{"formula": "α-titanium", "case": "+2% [0001] uniaxial strain", "xc": "MS-PBEl", "electronic density of states near the Fermi level (within about 0.2 eV) [states/eV per atom]": 1.004, "mean carrier speed at the Fermi energy [10⁵ m/s]": 2.924, "elastic strain energy [meV atom⁻¹]": 2.066, "uniaxial normal stress (compression negative) [GPa]": 3.416}
{"formula": "YAlN2", "sg": "P3m1, #156", "case": "under biaxial strain of -1% in the (10-10) plane", "xc": "GGA-PBEsol", "average volume per atom [Å3/atom]": 14.0}
{"formula": "Ag2ZnSiO4", "sg": "Pc, #7", "case": "under biaxial strain of +1.5% in the (001) plane", "xc": "r2SCAN meta-GGA", "lowest optical-branch frequency at the BZ center (negative for an imaginary mode) [cm^-1]": 41.35}
{"formula": "PdIn2", "sg": "I4/mcm", "xc": "r²SCAN+rVV10+SOC", "remark": "doubtful", "electronic density of states near the Fermi level (within about 0.2 eV) [states/eV per atom]": 0.356}
{"formula": "In2Al3As4Sb", "sg": "Cm, #8", "xc": "GGA-PBEsol", "m_h* (harmonic average over directions) [m0]": 0.128, "Hill-averaged shear modulus G_H [GPa]": 31.60, "Young's modulus (Voigt–Reuss–Hill average) [GPa]": 80.88, "polycrystalline Poisson's ratio ν (Hill average)": 0.280, "empirical Vickers hardness estimate [GPa]": 4.772}
{"formula": "RbNa2H3", "sg": "Immm, #71", "xc": "GGA-PBEsol", "formation enthalpy [eV atom⁻¹]": -0.19}
{"formula": "magnesium acetylide", "sg": "P42/mnm, #136", "xc": "rVV10", "remark": "without LO-TO splitting", "highest Γ-point phonon frequency [cm^-1]": 1926}
{"formula": "Cd3Hg2Zn3S8", "sg": "P3m1", "case": "at 4.5 GPa", "xc": "r2SCAN meta-GGA", "average volume per atom [Å3/atom]": 21.9}
{"formula": "Ga7P3N3Sb", "sg": "R3m, #160", "xc": "GGA-PBEsol", "average volume per atom [Å3/atom]": 17.1}
{"formula": "HfNiBi", "sg": "F-43m, #216", "case": "under biaxial strain of +1.5% in the (110) plane", "xc": "r2SCAN meta-GGA", "calculated energy gap [eV]": 0.00}
{"formula": "Zr3TiO8", "sg": "P-43m", "xc": "DFT-LDA", "calculated energy gap [eV]": 3.47}
{"formula": "BaCaBiAsO6", "sg": "R3, #146", "xc": "SOGGA11", "remark": "doubtful: it includes the strain energy of another functional's geometry", "formation enthalpy [eV atom⁻¹]": -1.48}
{"formula": "MgTaNi2", "sg": "P4/mmm", "xc": "DFT-LDA", "average volume per atom [Å3/atom]": 14.2}
{"formula": "Ru3ZnGa2", "sg": "P4/mmm", "xc": "r2SCAN meta-GGA", "formation enthalpy [eV atom⁻¹]": -0.18}
{"formula": "BaAsF", "sg": "Cmcm, #63", "case": "under biaxial strain of -2% in the (001) plane", "xc": "HSE06 hybrid DFT", "remark": "without LO-TO splitting", "highest Γ-point phonon frequency [cm^-1]": 258}
{"formula": "BeMg3SeTe3", "sg": "Cm, #8", "xc": "GGA-PBEsol", "transverse acoustic velocity v_T in polycrystalline form [km s⁻¹]": 1.931, "Θ_D (elastic) [K]": 211.6}
{"formula": "Ca2CdWO6", "sg": "R3", "xc": "r2SCAN meta-GGA", "remark": "without LO-TO splitting", "highest Γ-point phonon frequency [cm^-1]": 806}
{"formula": "Ge3InGaTe6", "sg": "R3m, #160", "case": "using the Ge3BiGaTe6 cell parameters", "xc": "DFT-LDA", "electronic density of states near the Fermi level (within about 0.4 eV) [states/eV per atom]": 0.308}
{"formula": "Sr3PtO4", "sg": "I4/mmm, #139", "case": "using the Ba3PtO4 cell parameters", "xc": "DFT-LDA", "calculated direct band gap [eV]": 1.873}
{"formula": "Zr3SiSe", "sg": "Cmcm", "xc": "HSE06 hybrid DFT", "remark": "without LO-TO splitting", "highest Γ-point phonon frequency [cm^-1]": 359}
{"formula": "Sr2YScAg4Zn2", "sg": "C222, #21", "xc": "PET-OMat-S (machine-learned potential)", "remark": "without LO-TO splitting", "highest Γ-point phonon frequency [cm^-1]": 188}
{"formula": "Hf4ZnAlN2", "sg": "P-6m2", "xc": "SCAN+rVV10", "remark": "doubtful: it includes the strain energy of another functional's geometry", "formation enthalpy [eV atom⁻¹]": -1.17}
{"formula": "SiO2", "sg": "P21/c", "xc": "r2SCAN meta-GGA", "minimum distance from O to its nearest neighbors [Å]": 1.609, "maximum distance from O to its first-shell neighbors [Å]": 1.614}
{"formula": "germanium carbide", "sg": "R3m, #160", "xc": "GGA-PBEsol", "average volume per atom [Å3/atom]": 11.9}